With TPSS, we obtain for MgCd₂HgSe₄ (Cm, monoclinic) (remark: doubtful: it includes the strain energy of another functional's geometry) a ΔE_f of -0.7 eV/atom. With MACE-MPA-0 (machine-learned potential), we obtain for Pd₂Ni₂GeSi₃ (Pm, monoclinic) (+0.75% strain applied along the [001] axis) an energy relative to the unstrained structure of 0.292 meV/atom and a uniaxial normal stress (compression negative) of 0.920 GPa. With DFT-PBEsol, we obtain for a sheet of Sn2PtS2Se4 (+1.6% biaxial strain in its plane) a conduction band minimum below the vacuum level of 4.8 eV. With DFT-PBEsol, we obtain for HfTiSi2O8 (Pmmm) (-4.5% biaxial strain in the (010) plane) an atomic volume of 9 Å3/atom.